Within r2SCAN+U, monoclinic cobalt borate phosphate (Cm, monoclinic) is found to have a volumetric mass density of 4.14 g/cm^3 and an E_compound − E_competing phases of 5 meV/atom.